Computed values

CdF2(111) with a HfRu(111) overlayer was studied in r2SCAN+rVV10, where its minimum atom–atom distance between film and substrate equals 2.04 Å and its dipole-induced potential shift at the interface equals -1.49 eV.